Task: estimate the WC result for TiIrCoCu (F4̄3m) (on the lattice of TiIrCoAl).
Answer: density of electronic states g(E) within roughly 0.2 eV on either side of the Fermi level 1.097 states/eV per atom, mean Fermi speed 2.019 10⁵ m/s, spin polarization around the Fermi energy -59.27 % and maximum site-projected spin moment 0.727 μB

Q: What does r²SCAN give for W₂FePt₉ (P4/mmm)?
A: The density of electronic states g(E) within roughly 0.4 eV on either side of the Fermi level is 0.812 states/eV per atom, the spin polarization around the Fermi energy is -49.92 %, the Voigt–Reuss–Hill shear modulus is 90.58 GPa, the VRH Young's modulus is 244.6 GPa, the elastic constant C11 is 362.4 GPa and the elastic constant C12 is 233.6 GPa.

Task: estimate the vdW-DF-C09 result for Rh₄Ir₂In₂BC (I4/mmm) (remark: doubtful: it includes the strain energy of another functional's geometry).
Answer: E_f -0.2 eV per atom

Task: estimate the SevenNet-l3i5 (machine-learned potential) result for Ni₂SnBi (P3m1).
Answer: elastic constant C44 48.96 GPa, νH 0.354, longitudinal acoustic velocity (polycrystalline average) 3.791 km/s, polycrystalline shear wave velocity 1.804 km/s and Debye temperature derived from elastic moduli 228.0 K